Calculated properties

Within LAK, rhombohedral Li3P in No. 160 is found to have an E_form of -0.7 eV per atom. Within PBE, trigonal Ta5C2S4 in No. 156 is found to have an E_form of -0.9 eV per atom.